First-principles data

At the transition-state theory on r2SCAN+rVV10 level, MoCl5 adsorbed on a full inhibitor layer of CF3COOH (bound by CF3COOH → C2OF3* + O* + ½ H2; 3.9 per nm²), less one molecule per cell, on bare Mo(110) (1.54 nm² cell) (remark: not checked against measurements; the inhibitors move aside, over an unknown barrier; with estimated vibrations) shows a Arrhenius activation energy of molecular desorption (400 °C) of 2.37 eV, a log10 of the prefactor of molecular desorption in s⁻¹ (400 °C) of 18.1, a log10 of the rate constant of molecular desorption in s⁻¹ (250 °C) of -4.8, a log10 of the rate constant of molecular desorption in s⁻¹ (400 °C) of 0.3 and a log10 of the rate constant of molecular desorption in s⁻¹ (550 °C) of 3.5.
At the transition-state theory on optB88-vdW//r2SCAN+rVV10 level, trimethylaluminium adsorbed on a full inhibitor layer of bis(dimethylamino)dimethylsilane (bound by SiMe2(NMe2)2 → SiC6H17N2* + ½ H2; 1.9 per nm²), less one molecule per cell, on bare Ru(0001) (1.57 nm² cell) (remark: not checked against measurements; with estimated vibrations) shows a Arrhenius activation energy of molecular desorption (250 °C) of 1.64 eV, a log10 of the rate constant of molecular desorption in s⁻¹ (150 °C) of -1.0, a log10 of the rate constant of molecular desorption in s⁻¹ (250 °C) of 2.7 and a log10 of the rate constant of molecular desorption in s⁻¹ (350 °C) of 5.2.
At the transition-state theory on ωB97M-V//r2SCAN+rVV10 level, SiH3Cl adsorbed on amorphous Si2N2O with 1.7 NH2, 3.4 OH and 3.4 NH per nm² (1.18 nm² cell) (remark: not checked against measurements; one patch of a glass that a learned potential made; the slab has a lower form) shows a Arrhenius activation energy of molecular desorption (250 °C) of 0.37 eV, a log10 of the rate constant of molecular desorption in s⁻¹ (150 °C) of 11.3, a log10 of the rate constant of molecular desorption in s⁻¹ (250 °C) of 12.1, a log10 of the rate constant of molecular desorption in s⁻¹ (350 °C) of 12.7 and a log10 of the rate constant of molecular desorption in s⁻¹ (450 °C) of 13.1.
At the transition-state theory on HSE06-D3(BJ)//r2SCAN+rVV10 level, Mo(CO)6 adsorbed on a full inhibitor layer of acetic acid (bound by AcOH + OH* → C2H3O2* + H2O; 3.4 per nm²), less one molecule per cell, on amorphous SiO2 with 4.1×10¹⁴ OH/cm² (1.45 nm² of surface per supercell) (remark: not checked against measurements; one patch of a glass that a learned potential made; the slab has a lower form; with estimated vibrations) shows a Arrhenius activation energy of molecular desorption (250 °C) of 0.54 eV, a log10 of the rate constant of molecular desorption in s⁻¹ (150 °C) of 10.0, a log10 of the rate constant of molecular desorption in s⁻¹ (250 °C) of 11.2 and a log10 of the rate constant of molecular desorption in s⁻¹ (350 °C) of 12.0.
According to transition-state theory on rev-vdW-DF2//r2SCAN+rVV10, tricarbonyl(2,3-dimethylbutadiene)ruthenium adsorbed on pristine Pt(111) (1.07 nm² of surface per supercell) (remark: this method missed its lab check on desorption; its electronic state is in doubt; the adsorbed molecule has a nearly broken bond) has a Arrhenius activation energy of molecular desorption (250 °C) of 2.38 eV, a log10 of the rate constant of molecular desorption in s⁻¹ (150 °C) of -8.3, a log10 of the rate constant of molecular desorption in s⁻¹ (250 °C) of -2.9, a log10 of the rate constant of molecular desorption in s⁻¹ (350 °C) of 0.8 and a log10 of the rate constant of molecular desorption in s⁻¹ (450 °C) of 3.4.
According to transition-state theory on optB88-vdW//r2SCAN+rVV10, bis(cyclopentadienyl)ruthenium adsorbed on a full inhibitor layer of ethanol (bound by EtOH → C2H5O* + ½ H2; 4.7 per nm²), less one molecule per cell, on bare Cu(111) (1.48 nm² cell) (remark: not checked against measurements; with estimated vibrations) has a Arrhenius activation energy of molecular desorption (250 °C) of 0.65 eV, a log10 of the rate constant of molecular desorption in s⁻¹ (150 °C) of 8.6, a log10 of the rate constant of molecular desorption in s⁻¹ (250 °C) of 10.1 and a log10 of the rate constant of molecular desorption in s⁻¹ (350 °C) of 11.0.
According to transition-state theory on r2SCAN+rVV10, MoCl5 adsorbed on a full inhibitor layer of trimethoxy(propyl)silane (bound by Si(nPr)(OMe)3 + H* → SiC5H13O2* + CH4O; 1.8 per nm²) on TiN(111), with a full layer of O in the places of the next N, and H on one O in three (1.62 nm² cell) (remark: not checked against measurements; each molecule is taken to wait as the bound ion; the adsorbed precursor is ionized, so this holds only at about one per cell; with estimated vibrations) has a Arrhenius activation energy of molecular desorption (400 °C) of 1.94 eV, a log10 of the prefactor of molecular desorption in s⁻¹ (400 °C) of 16.8, a log10 of the rate constant of molecular desorption in s⁻¹ (250 °C) of -1.9, a log10 of the rate constant of molecular desorption in s⁻¹ (400 °C) of 2.3 and a log10 of the rate constant of molecular desorption in s⁻¹ (550 °C) of 5.0.
According to transition-state theory on HSE06-D3(BJ)//r2SCAN+rVV10, MoO2Cl2 adsorbed on a full inhibitor layer of (dimethylamino)trimethylsilane (bound by SiMe3(NMe2) + H* → SiC3H9* + C2H7N; 3.4 per nm²), less one molecule per cell, on Si(100)-2×1 fully covered by H–Si–Si–OH dimers with the same orientation along the row (1.18 nm² of surface per supercell) (remark: not checked against measurements; with estimated vibrations) has a Arrhenius activation energy of molecular desorption (400 °C) of 0.91 eV, a log10 of the rate constant of molecular desorption in s⁻¹ (250 °C) of 9.3, a log10 of the rate constant of molecular desorption in s⁻¹ (400 °C) of 11.2 and a log10 of the rate constant of molecular desorption in s⁻¹ (550 °C) of 12.5.
At the transition-state theory on rev-vdW-DF2//r2SCAN+rVV10 level, SiH2Cl2 adsorbed on amorphous Al2O3 with 7.2×10¹⁴ OH/cm² (1.11 nm² of surface per supercell) (remark: not checked against measurements; includes a surface proton's move; one patch of a glass that a learned potential made; the slab has a lower form) shows a Arrhenius activation energy of molecular desorption (250 °C) of 0.79 eV, a log10 of the rate constant of molecular desorption in s⁻¹ (150 °C) of 8.0, a log10 of the rate constant of molecular desorption in s⁻¹ (250 °C) of 9.8, a log10 of the rate constant of molecular desorption in s⁻¹ (350 °C) of 11.1 and a log10 of the rate constant of molecular desorption in s⁻¹ (450 °C) of 11.9.
At the transition-state theory on HSE06-D3(BJ)//r2SCAN+rVV10 level, (2,4-dimethylpentadienyl)(ethylcyclopentadienyl)ruthenium adsorbed on Cu2O(100) with 5.6 bridging OH per nm² (a model of copper's native oxide) (1.43 nm² cell) (remark: not checked against measurements; crowded by its periodic images) shows a Arrhenius activation energy of molecular desorption (250 °C) of 1.15 eV, a log10 of the rate constant of molecular desorption in s⁻¹ (150 °C) of 4.1, a log10 of the rate constant of molecular desorption in s⁻¹ (250 °C) of 6.7, a log10 of the rate constant of molecular desorption in s⁻¹ (350 °C) of 8.5 and a log10 of the rate constant of molecular desorption in s⁻¹ (450 °C) of 9.7.
At the transition-state theory on optB88-vdW//r2SCAN+rVV10 level, dichlorobis(cyclopentadienyl)hafnium adsorbed on a full inhibitor layer of acetic acid (bound by AcOH + OH* → C2H3O2* + H2O; 6.7 per nm²), less one molecule per cell, on amorphous HfO2 with 6.7 OH per nm² (1.19 nm² cell) (remark: not checked against measurements; a better pose may have been missed; one patch of a glass that a learned potential made; with estimated vibrations) shows a Arrhenius activation energy of molecular desorption (250 °C) of 0.85 eV, a log10 of the rate constant of molecular desorption in s⁻¹ (150 °C) of 7.5, a log10 of the rate constant of molecular desorption in s⁻¹ (250 °C) of 9.4 and a log10 of the rate constant of molecular desorption in s⁻¹ (350 °C) of 10.7.
At the transition-state theory on HSE06-D3(BJ)//r2SCAN+rVV10 level, dichlorobis(cyclopentadienyl)hafnium adsorbed on amorphous Si3N4 with 4.3×10¹⁴ cm⁻² NH2 and 4.3×10¹⁴ cm⁻² NH (1.16 nm² of surface per supercell) (remark: not checked against measurements; one patch of a glass that a learned potential made; the reference surface relaxed to a lower form; the slab has a lower form) shows a Arrhenius activation energy of molecular desorption (250 °C) of 1.01 eV, a log10 of the rate constant of molecular desorption in s⁻¹ (150 °C) of 5.7, a log10 of the rate constant of molecular desorption in s⁻¹ (250 °C) of 8.1, a log10 of the rate constant of molecular desorption in s⁻¹ (350 °C) of 9.6 and a log10 of the rate constant of molecular desorption in s⁻¹ (450 °C) of 10.7.